compound, symmetry, method, result
Eu3Si2As4, #14, r2SCAN+rVV10, volume per atom 24.6 Å3/atom
La3In4Al2, #12, r2SCAN, Bader volume averaged over La sites 25.1 Å³; Bader volume averaged over In sites 31.3 Å³; Bader volume averaged over Al sites 21.5 Å³